LAK on r²SCAN geometries run on a-InGaO (In:Ga = 1:5), Ga atom (with a share of the trapped electrons; neighbours O at 1.87, 1.91 and 1.91 Å; nearest metal In at 2.63 Å; 4.28 Å from the defect) at interstitial H (charge -1; as a hydroxyl; nearest metals Ga at 2.4 Å, In at 2.6 Å, Ga at 2.6 Å, Ga at 2.9 Å and In at 3.2 Å) (remark: such values missed their lab check; a learned potential made the glass; metals trap two of the electrons, and in HSE06 such forms are almost never as stable as charge +1; includes a lasting rearrangement of the glass) finished: quadrupole coupling C_Q of ⁷¹Ga = -24.4 MHz, field-gradient asymmetry η = 0.57
r²SCAN run on CaO (2 1 1) surface [No. 225], slab thickness: 15.6 Å, surface cell: 1×1 (relaxed), spacing of the cleaved atomic planes: 0.98 Å, termination: Ca/O on each side, site: outermost Ca finished: outward displacement from the bulk site = 0.43 Å, lateral displacement from the bulk site = 2.12 Å, Bader charge = 1.43 e, shortest Ca-O distance = 2.1 Å